DFT results

- one additional B atom incorporated in an amorphous WN matrix, one supercell, saddle-point configuration of the least-barrier path connecting periodic images, distances to N 1.43 Å and to W 2.11, 2.43, 2.55, 2.59, 2.69 Å, classical (no ZPE): RPBE on rescaled r2SCAN geometries (remark: not checked against measurements; a most stable site has a host atom moved to another place, and a lower one may have been missed; one hop may have a higher saddle; an unconverged hop may be higher; for H in metallic glasses such barriers are mostly above the measured ones; a learned potential made the glass) diffusivity activation energy (E_a) 3.22 eV
- one additional N atom incorporated in an amorphous Ta75Si25 matrix, averaged over supercells, no ZPE correction: PBEsol on rescaled r2SCAN geometries (remark: not checked against measurements; the glass itself settled at a site, which makes this unsure; a most stable site has a host atom moved to another place, and a lower one may have been missed; for H in metallic glasses such barriers are mostly above the measured ones; a learned potential made the glass) diffusivity activation energy (E_a) 2.57 eV
- one additional Br atom incorporated in an amorphous Ru50Ta50 matrix, in one cell, at the highest saddle of the easiest endless path, with nearby atoms Ru 2.33, Ta 2.39, Ta 2.50, Ru 2.61, Ru 2.71, Ta 2.74, Ta 2.77, Ta 2.85 Å away, without zero-point energy: r2SCAN (remark: not checked against measurements; a most stable site has a host atom moved to another place, and a lower one may have been missed; the chain of hops may not join up in DFT; for H in metallic glasses such barriers are mostly above the measured ones; a learned potential made the glass) diffusivity activation energy (E_a) 2.59 eV
- an extra N atom in amorphous Ru70Ta30, mean over cells, without zero-point energy: RPBE on rescaled r2SCAN geometries (remark: not checked against measurements; the glass itself settled at a site, which makes this unsure; a most stable site has a host atom moved to another place, and a lower one may have been missed; for H in metallic glasses such barriers are mostly above the measured ones; a learned potential made the glass) diffusivity activation energy (E_a) 1.57 eV
- one additional B atom incorporated in an amorphous WSi2 matrix, in one cell, at the highest saddle of the easiest endless path, with nearby atoms Si 2.07, Si 2.10, Si 2.11, Si 2.16, W 2.18 Å away, without zero-point energy: PBEsol on rescaled r2SCAN geometries (remark: not checked against measurements; a site's energy may be too low, if the glass itself settled; for H in metallic glasses such barriers are mostly above the measured ones; a learned potential made the glass) diffusivity activation energy (E_a) 1.63 eV
- one additional Ar atom incorporated in an amorphous Ti37Al27C36 matrix, in one cell, at the highest saddle of the easiest endless path, with nearby atoms Ti 2.30, C 2.48, Al 2.56, Ti 2.63 Å away, without zero-point energy: r2SCAN (remark: not checked against measurements; a site's energy may be too low, if the glass itself settled; a saddle's energy may be too low, if the glass itself settled; a most stable site has a host atom moved to another place, and a lower one may have been missed; an unconverged hop may be higher; for H in metallic glasses such barriers are mostly above the measured ones; a learned potential made the glass) diffusivity activation energy (E_a) 3.32 eV
- one additional B atom incorporated in an amorphous Ta4N5 matrix, in one cell, at the highest saddle of the easiest endless path, with nearby atoms N 1.44, N 1.55, Ta 2.41, Ta 2.47, Ta 2.71 Å away, without zero-point energy: PBEsol on rescaled r2SCAN geometries (remark: not checked against measurements; a most stable site has a host atom moved to another place, and a lower one may have been missed; for H in metallic glasses such barriers are mostly above the measured ones; a learned potential made the glass) diffusivity activation energy (E_a) 2.51 eV
- one additional Ar atom incorporated in an amorphous Ta4N5 matrix, in one cell, at the highest saddle of the easiest endless path, with nearby atoms Ta 2.41, N 2.42, N 2.46, N 2.46, Ta 2.47, N 2.49, N 2.60, N 2.65, Ta 2.79, Ta 2.85, Ta 2.88, Ta 3.06 Å away, without zero-point energy: PBEsol on rescaled r2SCAN geometries (remark: not checked against measurements; a cell of the glass isn't fully settled; the settled glass's own saddles weren't calculated, which makes the barrier unsure; a most stable site has a host atom moved to another place, and a lower one may have been missed; for H in metallic glasses such barriers are mostly above the measured ones; a learned potential made the glass) diffusivity activation energy (E_a) 5.88 eV
- one additional Ar atom incorporated in an amorphous Ta36Si14N50 matrix, averaged over supercells, no ZPE correction: PBEsol on rescaled r2SCAN geometries (remark: not checked against measurements; one hop may have a higher saddle; the glass itself settled at a site, which makes this unsure; the chain of hops may not join up in DFT; leaves out a cell with no converged saddle; for H in metallic glasses such barriers are mostly above the measured ones; a learned potential made the glass) diffusivity activation energy (E_a) 4.46 eV
- one additional S atom incorporated in an amorphous WN matrix, averaged over supercells, no ZPE correction: RPBE on rescaled r2SCAN geometries (remark: not checked against measurements; an unconverged hop may be higher; the glass itself settled at a site, which makes this unsure; a most stable site has a host atom moved to another place, and a lower one may have been missed; for H in metallic glasses such barriers are mostly above the measured ones; a learned potential made the glass) diffusivity activation energy (E_a) 4.51 eV
- one additional C atom incorporated in an amorphous Ti42C17N41 matrix, one model cell, saddle point controlling the easiest unbounded migration path, neighbouring C (1.36 Å) and Ti (2.00, 2.01, 2.22 Å), no ZPE: r2SCAN (remark: not checked against measurements; the glass itself settled at a saddle, which makes this unsure; a most stable site has a host atom moved to another place, and a lower one may have been missed; an unconverged hop may be higher; exchange with the host's own atoms wasn't searched, and may be easier; for H in metallic glasses such barriers are mostly above the measured ones; a learned potential made the glass) diffusivity activation energy (E_a) 3.58 eV
- one additional C atom incorporated in an amorphous Ta50N32O18 matrix, one supercell, saddle-point configuration of the least-barrier path connecting periodic images, distances to N 1.46 Å and to Ta 2.15, 2.17, 2.26, 2.27, 2.60 Å, classical (no ZPE): r2SCAN (remark: not checked against measurements; a most stable site has a host atom moved to another place, and a lower one may have been missed; for H in metallic glasses such barriers are mostly above the measured ones; a learned potential made the glass) diffusivity activation energy (E_a) 4.03 eV